Simulation summary

| Compound | Space group | Case | Functional | Remark | Cobalt Bader net charge at a total defect charge of -3 [e] |
|---|---|---|---|---|---|
| Ge4Se3S | P-1 | Co on Ge's site, an ordered alloy, on the 2i site with 1 S + 2 Se neighbours at a mean 2.53 Å | r²SCAN+rVV10 | this charge state isn't settled | 0.38 |